Computed values

r²SCAN run on Mg2SeS (P-4m2) finished: polycrystalline shear modulus in the Voigt-Reuss-Hill approximation = 19.56 GPa, polycrystalline Young's modulus (Hill) = 52.50 GPa, energy relative to the composition-weighted average of MgSe and MgS in their F-43m forms = 7.646 meV/atom, Poisson's ratio (Voigt–Reuss–Hill average) = 0.342, vL (polycrystal) = 5.469 km/s, isotropic aggregate VS = 2.679 km/s
MACE-MPA-0 (machine-learned potential) run on La2Ru2Ga (C2/c) finished: polycrystalline shear modulus in the Voigt-Reuss-Hill approximation = 21.43 GPa, polycrystalline Young's modulus (Hill) = 59.39 GPa, maximum phonon frequency at Γ (simulation cell) = 196.1 cm-1, Poisson's ratio (Voigt–Reuss–Hill average) = 0.386, vL (polycrystal) = 3.733 km/s, isotropic aggregate VS = 1.610 km/s
PET-OMat-S (machine-learned potential) run on InSbTe2 (R3m, No. 160) finished: polycrystalline shear modulus in the Voigt-Reuss-Hill approximation = 11.26 GPa, polycrystalline Young's modulus (Hill) = 28.05 GPa, c11 = 32.82 GPa, c12 = 11.29 GPa, c13 = 11.67 GPa, c33 = 30.29 GPa
r²SCAN run on Mn3Al3Si2Ge (Fmm2) finished: polycrystalline shear modulus in the Voigt-Reuss-Hill approximation = 144.3 GPa, polycrystalline Young's modulus (Hill) = 342.2 GPa, energy relative to the composition-weighted average of MnAlSi and MnAlGe in their I4mm forms = 8.312 meV/atom, Poisson's ratio (Voigt–Reuss–Hill average) = 0.186, vL (polycrystal) = 8.111 km/s, isotropic aggregate VS = 5.039 km/s
PET-OMAD-S+D3(BJ) (machine-learned potential) run on Al2SnIBr5 (P1, No. 1) finished: polycrystalline shear modulus in the Voigt-Reuss-Hill approximation = 6.55 GPa, polycrystalline Young's modulus (Hill) = 16.91 GPa, maximum phonon frequency at Γ (simulation cell) = 453.9 cm-1, energy relative to the composition-weighted average of Al2SnI6 and Al2SnBr6 in their R3 forms = -5.180 meV/atom, Poisson's ratio (Voigt–Reuss–Hill average) = 0.291
PET-OMat-S (machine-learned potential) run on MoCoSi (F-43m, No. 216) finished: polycrystalline shear modulus in the Voigt-Reuss-Hill approximation = 66.32 GPa, polycrystalline Young's modulus (Hill) = 176.8 GPa, c11 = 268.3 GPa, c12 = 130.8 GPa, c44 = 64.75 GPa, Poisson's ratio (Voigt–Reuss–Hill average) = 0.333
PET-MAD-S 1.6+D3(BJ) (machine-learned potential) run on Hf2ZrS4Se2 (C2) finished: polycrystalline shear modulus in the Voigt-Reuss-Hill approximation = 21.66 GPa, polycrystalline Young's modulus (Hill) = 53.54 GPa, Poisson's ratio (Voigt–Reuss–Hill average) = 0.236
SevenNet-0 (machine-learned potential) run on In4Bi3SbO8 (R-3m, No. 166) finished: polycrystalline shear modulus in the Voigt-Reuss-Hill approximation = 23.39 GPa, polycrystalline Young's modulus (Hill) = 65.14 GPa, c11 = 135.7 GPa, c12 = 74.09 GPa, c13 = 72.03 GPa, c33 = 220.0 GPa
PET-OMat-S+D3(BJ) (machine-learned potential) run on La8Te3S9 (C2) finished: polycrystalline shear modulus in the Voigt-Reuss-Hill approximation = 16.71 GPa, polycrystalline Young's modulus (Hill) = 43.70 GPa, maximum phonon frequency at Γ (simulation cell) = 297.4 cm-1, energy relative to the composition-weighted average of La2Te3 and La2S3 in their Fddd forms = 1.023 meV/atom, Poisson's ratio (Voigt–Reuss–Hill average) = 0.308, vL (polycrystal) = 3.615 km/s
MACE-MPA-0+D3(BJ) (machine-learned potential) run on LaYTa2O8 (C2) finished: polycrystalline shear modulus in the Voigt-Reuss-Hill approximation = 66.64 GPa, polycrystalline Young's modulus (Hill) = 173.8 GPa, maximum phonon frequency at Γ (simulation cell) = 782.6 cm-1, energy relative to the composition-weighted average of YTaO4 and LaTaO4 in their C2/c forms = 10.03 meV/atom, Poisson's ratio (Voigt–Reuss–Hill average) = 0.304, vL (polycrystal) = 5.580 km/s
SevenNet-l3i5 (machine-learned potential) run on Ru2IrCo (P-6m2, No. 187) finished: polycrystalline shear modulus in the Voigt-Reuss-Hill approximation = 79.89 GPa, polycrystalline Young's modulus (Hill) = 216.9 GPa, c11 = 381.3 GPa, c12 = 232.3 GPa, c13 = 175.0 GPa, c33 = 362.3 GPa
PET-MAD-S 1.6 (machine-learned potential) run on Ag4Al5 (P-1) finished: polycrystalline shear modulus in the Voigt-Reuss-Hill approximation = 27.10 GPa, polycrystalline Young's modulus (Hill) = 74.25 GPa, Poisson's ratio (Voigt–Reuss–Hill average) = 0.370, vL (polycrystal) = 4.530 km/s, isotropic aggregate VS = 2.060 km/s, Debye temperature (elastic) = 272.3 K